Computed values

## amorphous SiO₂ with a surface OH density of 4.1 nm⁻², band of the bend of OH bonded to Si (mixed with the Si-O stretch of OH bonded to Si; the 2nd highest in wavenumber of 3 such; one mode per cell) at the reacting site before the step (O)2Hf(NEtMe)2* + H2O → (O)2Hf(NEtMe)(OH)* + HNEtMe (earlier: Hf(NEtMe)4 binds at O-H and loses NEtMe as HNEtMe, then the grafted group loses NEtMe as HNEtMe to another O-H), computational cell 1.5 nm² in area
DFT (PBEsol) results
remark: not checked against measurements; one small patch, and a learned potential made the glass; rough, from few k-points
per-cell infrared absorption intensity summed over x and y in the surface plane: 12 km/mol